{"formula": "Cd4ZnSTe4", "sg": "Imm2", "case": "(100) surface, 4.4 Å film", "xc": "GGA-PBEsol", "ionization potential [eV]": 5.26}